Calculated properties

hybrid DFT (HSE06) gives trigonal InAl$_3$As$_2$P$_2$ (space group P3m1, trigonal) (-1.5% uniaxial strain along [11-20]) a calculated electronic band gap of 2.11 eV. MS2 predicts that cubic Nb$_7$Co (space group Pm$\bar{3}$, cubic) has an electronic density of states near the Fermi level (within about 0.2 eV) of 1.128 states/eV per atom.